DFT results

In3B2As4Sb (R3m) (at the lattice parameters of Ga3B2As4Sb) was studied in PBEsol+D3(BJ)-ATM, where its average DOS within approximately ±0.2 eV of the Fermi level equals 0.188 states/eV per atom. Within WC, FePd5 (P-62m) is found to have an average DOS within approximately ±0.2 eV of the Fermi level of 0.798 states/eV per atom, a spin polarization near the Fermi level of -44.10 % and a maximum spin magnetic moment on a single atom of 3.355 μ_B. Within PBEsol, NiCu2Sn2 (P-6m2) is found to have an average DOS within approximately ±0.2 eV of the Fermi level of 0.258 states/eV per atom. Ti2PdTe3Se3 (R3) (at the lattice parameters of PdPt2Te3Se3) was studied in rVV10, where its average DOS within approximately ±0.2 eV of the Fermi level equals 0.670 states/eV per atom.